First-principles data

When P on S's site in MgCdZnS3 in Cc is calculated with the study of a defect (r2SCAN+rVV10, along one configuration coordinate), the acceptor emission bandwidth at RT is 0.40 eV and the defect Huang-Rhys factor S is 15.3.

We ran r2SCAN+rVV10 on monoclinic In<sub>23</sub>CmAs<sub>8</sub>Se<sub>24</sub> in Cm, No. 8 and found that its E<sub>f</sub> is -0.60 eV atom⁻¹.